LuFeNO (P4/mmm), (110) surface, 6.9 Å film by GGA-PBEsol -> work function 3.04 eV
(11-20) trigonal Sn3Au3CuIn2 surface (P3m1), t_film = 9.2 Å by r2SCAN+SOC -> work function 4.42 eV